Computed values

4H-SiC [P63mc], Ga on Si's site next to a vacancy of C, 4H polytype, charge 0, spin 1/2, on the hexagonal site of Si and the quasi-cubic site of C, about Cs symmetry, nucleus: Si with 3 C at 1.87 to 1.89 Å, with the most spin by PBEsol on HSE06 geometries → net unpaired spin inside the atomic Voronoi polyhedron 0.326 electrons
monoclinic HfO2 [P21/c], defect pair of tungsten at the hafnium position and an oxygen vacancy, charge -1, spin 3/2, on the O site with 3 Hf at a mean 2.08 Å, about C1 symmetry, nucleus: W with 5 O at 2.02 to 2.68 Å, part of the defect and with the most spin by DD-PBE0 on HSE06 geometries → net unpaired spin inside the atomic Voronoi polyhedron 2.165 electrons